Simulation summary

| formula | space group | case | method | remark | result |
|---|---|---|---|---|---|
| Ir adatom on Ir(110) | - | - | RPBE | the same calculation in r2SCAN+rVV10 missed its lab check on metal adatoms | adsorption energy from the free atom (negative if bound) -5.958 eV |
| As2 Ni4 Y1 | P42/mnm | r2SCAN-optimized geometry | HSE06 + Boltzmann transport with a constant mean free path | the same calculation in r2SCAN missed its lab check; a component's sign depends on the scattering that is assumed | ordinary weak-field Hall coefficient at 295 K (negative if electron-like) (field along a) 2.92 ×10⁻¹⁰ m³/C; ordinary weak-field Hall coefficient at 295 K (negative if electron-like) (field along c) 3.79 ×10⁻¹⁰ m³/C; ordinary weak-field Hall coefficient at 295 K (negative if electron-like) (averaged over directions) 3.21 ×10⁻¹⁰ m³/C |
| Se1 Zn1 | F-43m | V_Se at the (111) ISF, net charge 0 e | PBEsol on r2SCAN geometries | not checked against measurements | segregation energy (on the site nearest the fault plane, negative if bound) -0.004 eV; segregation energy (on the lowest site near the fault, negative if bound) -0.087 eV |
| antipolar ZrO2, orthorhombic, SG 61 (Pbca) | - | in-plane cell vectors of the polar phase's (001) plane scaled by -1% biaxial strain, own orientation of lowest energy | r2SCAN+rVV10 | not checked against measurements | shortest edge of the pseudocubic cell 5.010 Å; middle edge of the pseudocubic cell 5.107 Å; longest edge of the pseudocubic cell 5.218 Å |
| gaseous butane | - | C atom (bonded to 2 H and 2 C; one of 2 alike), in the isolated-molecule limit | HSE06 ΔSCF on r2SCAN+rVV10 geometries | - | core-level C 1s binding energy (from the vacuum level, calibrated to one measured line) 290.51 eV; core-level C 1s binding-energy shift (relative to C bonded to 4 H in gaseous CH4) -0.33 eV |
| c-Si | - | magnesium on a lattice site, charge 0, spin 1, about C3v symmetry, nucleus: Si with 4 Si at 2.35 to 2.36 Å, 3.69 Å from the atom with the most spin, mean of 6 alike | r2SCAN on HSE06 geometries | the isotropic part lacks core polarization | isotropic ²⁹Si hyperfine coupling a -8.49 MHz; axial ²⁹Si hyperfine coupling b (A∥ = a + 2b) -2.31 MHz |
| Al | Fm-3m | [111] tensile test at a constant confining pressure of 8 GPa, other stresses relaxed, stress and strain measured from the hydrostatically compressed state | DFT (r2SCAN) | - | lowest phonon frequency (over a small supercell's wavevectors without the translations, negative if imaginary, at 15% tensile strain) 1.82 THz; lowest phonon frequency (over a small supercell's wavevectors without the translations, negative if imaginary, at 17.5% tensile strain) -0.48 THz |
| CH3CH adsorbed on Rh(111) | - | - | rev-vdW-DF2 | some starts fell apart, so it may be short-lived | net Bader charge on the adsorbate -0.17 e; work function change on adsorption (one adsorbate per 1.01 nm²) -0.51 eV; highest harmonic wavenumber of the adsorbate 3006 cm-1 |
| TiO2 (anatase, (101) surface, no adsorbates) | - | ordered monolayer of the phosphonic acid C8H19O3P (R-PO(OH)2 → RPO3H* + H*, R = octyl, H* on a surface anion), coverage 5.17 molecules nm⁻², 2 per surface cell | rev-vdW-DF2 | this kind of calculation missed its lab check; such tilts were far too large; protons moved, so the layer isn't quite the equation's product | mean tilt of the tails from the surface normal 21 degrees |
| otherwise H-terminated 4H-SiC(000-1) with bilayer steps | - | reaction SiCl2(g) → SiCl2* (addition to dangling bonds; the Si atom bridges the two sites) at an atom of a step's edge and the lower terrace's nearest (bare Si and bare C), periodic surface cell, 2.62 nm² | r2SCAN+rVV10 | - | Si-Si distance at the transition state (a bond that the reaction forms) 2.46 Å; Si-C distance at the transition state (a bond that the reaction forms) 3.38 Å; lower bound on the transition state's imaginary frequency 208 cm-1 |
| GaN (space group P63mc) with 1.39% Se occupancy of the N sites (6.1×10²⁰ Se atoms per cm³) | - | without spin-orbit coupling, periodic arrangement of neutral dopant atoms, undoped bulk r2SCAN cell dimensions | DFT (r2SCAN) | not checked against measurements | band velocity relative to the undoped band's (corrected for the array's band folding, at the Fermi surface) 0.99; spectral weight kept by the unfolded band (at the Fermi surface) 97 %; share of the band on Se (at the Fermi surface) 0.5 %; share of the band on the replaced atom before doping (at the Fermi surface) 0.9 % |
| amorphous HfO2 surface with an OH density of 6.7 nm⁻² | - | reaction [C6H6N]* + HfCl4 → Cl* + [C6H6N]HfCl3 at a full inhibitor layer of aniline (bound by aniline + OH* → C6H6N* + H2O; 4.2 per nm²), simulation cell cross-section 1.19 nm² | HSE06-D3(BJ)//r2SCAN+rVV10 | not checked against measurements; one patch of a glass that a learned potential made | reaction energy (from the separated reactants to the adsorbed products) -1.06 eV; reaction energy (from the separated reactants to the separated products) 0.02 eV |
| free-standing (-111) slab of monoclinic (P21/c) Hf0.5Zr0.5O2 with 6 cation layers | - | Hf and Zr in alternate planes, bare, doped with 1 Ti for Hf per 44 Å² cell, dopants in the outermost cation layer | one-shot HSE06 on r2SCAN+rVV10 orbitals and geometries | not checked against measurements; the k-mesh can miss a band edge | ionisation energy (face near the dopants) 7.76 eV; ionisation energy (far face) 7.59 eV; electron affinity (face near the dopants) 2.65 eV; electron affinity (far face) 2.48 eV; theoretical band gap (counting any surface states) 5.11 eV |
| clean Mo(110) surface | - | inhibitor layer of (diethylamino)trimethylsilane (bound by SiMe3(NEt2) → C4H10N* + SiC3H9*), simulation cell cross-section 1.54 nm² | r2SCAN+rVV10 | this method missed its lab check on layers' densities and losses | saturation coverage (until sites run out or further molecules gain over 0.9 eV less than the first) 1.3 molecules per nm² |
| amorphous In2O3 | - | In atom (bonded to 6 O; 3.43 Å from the defect) at interstitial H (charge -1; as H on metal; nearest metals In at 2.0 Å, In at 2.0 Å, In at 2.6 Å, In at 2.8 Å and In at 3.4 Å) | DFT (r2SCAN) | such values missed their lab check, which had only other elements; a learned potential made the glass; usually not the lowest form at this charge | quadrupole coupling C_Q of ¹¹⁵In -191 MHz; field-gradient asymmetry η 0.52 |
| gaseous SiMe2Cl2 | - | name: dichlorodimethylsilane | ωB97X-D3(BJ) | - | Si-C distance (center to ligand) 1.850 Å; Si-Cl distance (center to ligand) 2.055 Å; C-Si-C angle 114 degrees; C-Si-Cl angle 109 degrees; Cl-Si-Cl angle 108 degrees |
| magnesium-doped ZrO2, monoclinic P21/c polymorph, 3.12% cation-site substitution, 1.56% of O sites vacant as compensation | - | epitaxially strained to the (001) plane of the polar phase at +1% biaxial strain, in its own lowest-energy orientation, single Zr31MgO63 SQS | DFT (LDA) | not checked against measurements | mean static permittivity (at fixed strain) 19.6; static permittivity normal to the film (at fixed strain, with its long axis along the film's normal and its twofold axis in the film's plane) 16.2; mean optical permittivity 5.23; lowest principal static permittivity (at fixed strain) 16.1; middle principal static permittivity (at fixed strain) 21.0; highest principal static permittivity (at fixed strain) 21.6 |
| amorphous phase of In-Ga-Zn-O with 1:1:4 cation stoichiometry | - | O atom (neighbours Ga at 1.82 Å (which has 3 O), In at 2.07 Å (5 O), Zn at 2.11 Å (4 O); 4.0 Å from the defect) at an O vacancy holding one H (charge 0; as H on metal; the missing O was bonded to 2 Ga and 2 Zn; nearest metals Zn at 1.4 Å, Ga at 1.9 Å, Ga at 2.3 Å, Zn at 2.6 Å and Zn at 3.0 Å) | LAK on r2SCAN geometries | a learned potential made the glass; this form is never the stable one in HSE06 | net s spin on the atom (in its PAW sphere) 0.005 electrons; net p spin on the atom (in its PAW sphere) 0.120 electrons |
| a-InGaZnO4 (low density, 4.75 g/cc) | - | Ga atom (bonded to 4 O; 3.53 Å from the defect) at interstitial H (charge +1; as a hydroxyl; nearest metals In at 2.6 Å, In at 2.6 Å, Zn at 2.8 Å, In at 2.8 Å and Zn at 3.0 Å) | DFT (r2SCAN) | such values missed their lab check; a learned potential made the glass; the sign means little, as η is near 1 | quadrupole coupling C_Q of ⁷¹Ga -11.8 MHz; field-gradient asymmetry η 0.92 |
| bare TiN(100) | - | reaction RuCp2 → C10H9Ru* + H* (by C-H scission, on the surface's metal atoms; RuCp2 = bis(cyclopentadienyl)ruthenium) at a full inhibitor layer of acetic acid (bound by AcOH → C2H3O2* + ½ H2; 5.6 per nm²), 1.78 nm² cell, gas at 10 Pa | transition-state theory on optB88-vdW//r2SCAN+rVV10 | not checked against measurements; from a constrained structure, not a true saddle; the final products' energy is unknown; with estimated vibrations | log10 of the net rate per site in s⁻¹, ignoring competing reactions (150 °C) -50.2; log10 of the net rate per site in s⁻¹, ignoring competing reactions (250 °C) -40.5; log10 of the net rate per site in s⁻¹, ignoring competing reactions (350 °C) -33.9 |
| 5-layer stack of MoS2 in AbA CaC AbA BcB CbC stacking | - | stacking listed bottom to top, anions in uppercase | rev-vdW-DF2 with spin-orbit coupling | not checked against measurements | conduction band minimum relative to the vacuum above (at 0.56 of the way from Γ to K) -4.672 eV; share of the conduction band minimum on layer 1 from the bottom 14 %; share of the conduction band minimum on layer 2 from the bottom 43 %; share of the conduction band minimum on layer 3 from the bottom 30 %; share of the conduction band minimum on layer 4 from the bottom 11 %; share of the conduction band minimum on layer 5 from the bottom 3 % |
| the aqueous cleavage of the Si-N bond of Si(NH2)2F-NH2 (a cluster model of silicon nitride) by acid hydrolysis with H3O⁺ | - | 3 further explicit waters, etchant at 1 mol/L, associative path | PBE0-D3(BJ)/SMD//B3LYP-D4 | this method missed its lab check | Gibbs energy of the reactant complex relative to the separated reactants (25 °C) -11.2 kJ/mol; Gibbs energy of the first transition state relative to the separated reactants (Si-O forms, 25 °C) 4.0 kJ/mol; Gibbs energy of the first intermediate relative to the separated reactants (adduct, 25 °C) -24.8 kJ/mol; Gibbs energy of the second intermediate relative to the separated reactants (adduct, 25 °C) -25.0 kJ/mol; Gibbs energy of the third intermediate relative to the separated reactants (adduct, 25 °C) -22.1 kJ/mol; Gibbs energy of the fourth intermediate relative to the separated reactants (adduct, 25 °C) -83.7 kJ/mol |
| the gas-phase dissociation Co(SiCl3)(CO)2 → Co(SiCl3)(CO) + CO | - | - | r2SCAN-D4//ωB97X-D3(BJ) | not checked against measurements; a ground state's spin is unsure | bond dissociation energy at 0 K 1.37 eV |
| single gas-phase pair of neutral Ta and W atoms | - | collision: head-on, energy: CM frame, electronic state: lowest found | scalar-relativistic LDA | not checked against measurements | distance of closest approach (at 300 eV) 0.969 Å; distance of closest approach (at 1000 eV) 0.752 Å; distance of closest approach (at 3000 eV) 0.574 Å |
| the Σ13 (431)[-111] symmetric tilt grain boundary in bcc W | - | - | r2SCAN + Landauer transport | this method missed its lab check; may not be converged | specific resistance 1.48 fΩ m²; mean electron reflection probability 55.0 %; Landauer conductance per area 0.3709 ×10¹⁵ S/m² |
| B4 Ta3 | Immm | r2SCAN-optimized geometry with lattice parameters a < b < c | r2SCAN + Boltzmann transport with a constant relaxation time | this method missed its lab check on Hall coefficients for a constant mean free path; a component's sign depends on the scattering that is assumed | ordinary weak-field Hall coefficient at 295 K (negative if electron-like) (field along a) -3.19 ×10⁻¹⁰ m³/C; ordinary weak-field Hall coefficient at 295 K (negative if electron-like) (field along b) -0.316 ×10⁻¹⁰ m³/C; ordinary weak-field Hall coefficient at 295 K (negative if electron-like) (field along c) -1.52 ×10⁻¹⁰ m³/C; ordinary weak-field Hall coefficient at 295 K (negative if electron-like) (averaged over directions) -1.67 ×10⁻¹⁰ m³/C |
| amorphous phase of In-Ga-Zn-O with 10:1:1 cation stoichiometry | - | O atom (bonded to 2 In and 1 Ga; 3.04 Å from the defect) at interstitial H (charge -1; as H on metal; nearest metals In at 1.9 Å, In at 2.3 Å, In at 2.9 Å, Ga at 3.1 Å and Ga at 3.4 Å) | HSE06 on r2SCAN geometries | such values missed their lab check; a learned potential made the glass; usually not the lowest form at this charge | quadrupole coupling C_Q of ¹⁷O 5.17 MHz |
| gas-phase dissociative ionization e⁻ + Si(CH2SiMe3)(OMe)3 → Si(OMe)3 + CH2SiMe3⁺ (rearranged) + 2 e⁻ | - | - | ωB97M-V//ωB97X-D3(BJ) | not checked against measurements | thermochemical threshold energy at 0 K 10.66 eV |
| reaction Ru(PhEt)(chd)(g) + 1/9 (CH3)3CNH2(g) → Ru(s) + 43/9 CH3CCH(g) + 1/9 HCN(g) | - | PhEt: ethylbenzene, chd: 1,3-cyclohexadiene | optB88-vdW//rev-vdW-DF2 | this method missed its lab check, putting depositions too far uphill | electronic reaction energy 8.04 eV; reaction free energy with each gas at 1 bar (200 °C) 4.01 eV; reaction free energy with each gas at 1 bar (300 °C) 3.27 eV; reaction free energy with each gas at 1 bar (400 °C) 2.52 eV |
| near-interface oxygen vacancy in a-HfO2/a-In2O3 | - | 1.0 Å into the amorphous HfO2 from interface 1, total charge +1, reaction: H in the O vacancy → the vacancy + H on a nearby anion | DFT (r2SCAN) | one path at one site in one model; only H's modes are counted; not checked against measurements | zero-point correction to the forward barrier (with hydrogen) -0.049 eV; zero-point correction to the forward barrier (with deuterium) -0.034 eV; zero-point correction to the reverse barrier (with hydrogen) -0.192 eV; zero-point correction to the reverse barrier (with deuterium) -0.136 eV; zero-point correction to the reaction energy (with hydrogen) 0.143 eV; zero-point correction to the reaction energy (with deuterium) 0.102 eV |
| Hf1 O4 Zr1 | P21 | substitutional germanium on the hafnium site, chemically ordered alloy, elemental reservoirs (Δμ_i = 0 for all species) | hybrid DFT (HSE06) | a hybrid suits this metal reservoir poorly; not checked against measurements | formation energy with Fermi level in mid gap 6.98 eV; most stable charge with Fermi level in mid gap 0.00 e; formation energy with Fermi level at valence band top (charge +2) 5.04 eV; formation energy with Fermi level at valence band top (charge 0) 6.98 eV; formation energy with Fermi level at valence band top (charge -2) 14.75 eV |
| IrAl | Pm-3m | randomly placed Al vacancies, 11.8 per 100 lattice sites, or 24% of the Al sites, atoms at rest, averaged over directions | r2SCAN + Kubo-Greenwood on PBEsol geometries | not checked against measurements; spin-orbit coupling, which is left out, would probably raise it | residual resistivity 42.5 μΩ cm; residual resistivity per defect concentration 3.6 μΩ cm per % of sites |